DFT results

[transition-state theory on optB88-vdW//r2SCAN+rVV10 (no better than guessing on published processes)] bare Cu(111) vs. monoclinic ZrO2(-111) hydroxylated to 4.5 nm⁻² bridging OH, initial uptake of bis(cyclopentadienyl)dimethylhafnium with no inhibitor, precursor at 10 Pa (remark: r2SCAN+rVV10 missed its lab check on sticking probabilities; first steps on ideal surfaces, not a film's selectivity; the limits are for a further step that takes 1 s or no time; this approach missed its lab check on selectivity; uptake on Cu(111) may be too high): lower limit of log10 of the uptake-rate ratio Cu(111)/ZrO2 at 150 °C = -11.8, lower limit of log10 of the uptake-rate ratio Cu(111)/ZrO2 at 250 °C = -10.7, lower limit of log10 of the uptake-rate ratio Cu(111)/ZrO2 at 350 °C = -9.2, upper estimate of log10 of the uptake rate on Cu(111) relative to ZrO2 at 150 °C = -6.1, upper estimate of log10 of the uptake rate on Cu(111) relative to ZrO2 at 250 °C = -5.8, upper estimate of log10 of the uptake rate on Cu(111) relative to ZrO2 at 350 °C = -5.1